Simulation summary

Within r2SCAN+U, Cs3Sr2UO6 (C2/m) is found to have a m(U) of 0.91 μ_B. Within r2SCAN+U, K2MnFeCl6 (I4/m) is found to have a m(Mn) of 4.47 μ_B and a m(Fe) of -3.60 μ_B. Within r²SCAN, CsMnTc2O8 (C2/m) is found to have a m(Mn) of 3.85 μ_B and a m(Tc) of -0.11 μ_B. CaMnSiO4(OH) (P212121) was studied in r2SCAN+U, where its m(Mn) equals 3.30 μ_B. MoMnCo2 (Fm-3m) was studied in r²SCAN, where its m(Mo) equals 0.11 μ_B, its m(Mn) equals 3.51 μ_B and its m(Co) equals 1.62 μ_B. K2BaNpF8 (I-4m2) was studied in r²SCAN, where its m(Np) equals 2.65 μ_B. K2PbNi(NO2)6 (potassium lead hexanitronickelate(II)) (Fm-3) was studied in r2SCAN+U, where its m(Ni) equals 1.59 μ_B and its m(N) equals 0.03 μ_B. Ti5SiB2 (I4/mcm) was studied in r²SCAN, where its m(Si) equals -0.05 μ_B and its m(B) equals -0.06 μ_B. Within r²SCAN, Zr2Ni9Zn (P4/mmm) is found to have a m(Zr) of -0.03 μ_B. Within r2SCAN+U+rVV10, CsMnFe2Br8 (Cm) is found to have a m(Mn) of -4.46 μ_B. Within r2SCAN+rVV10, Sr3Pa2PuAs6 (C2/m) is found to have a m(Pa) of 0.37 μ_B and a m(Pu) of 4.85 μ_B. Within r2SCAN+rVV10, Na3Pu2Cl8 (C2/m) is found to have a m(Pu) of 5.08 μ_B. NaCuCrS3 (P21/m) was studied in r²SCAN, where its m(Cu) equals -0.16 μ_B and its m(Cr) equals 2.66 μ_B. Y2V2Fe15 (R-3m) was studied in r²SCAN, where its m(Y) equals -0.36 μ_B and its m(V) equals -1.85 μ_B. FeNi6Pt (P4/mmm) was studied in r²SCAN, where its m(Fe) equals 3.17 μ_B and its m(Pt) equals 0.27 μ_B. VCoAs (F-43m) was studied in r²SCAN, where its m(V) equals 1.28 μ_B, its m(Co) equals -0.45 μ_B and its m(As) equals -0.04 μ_B.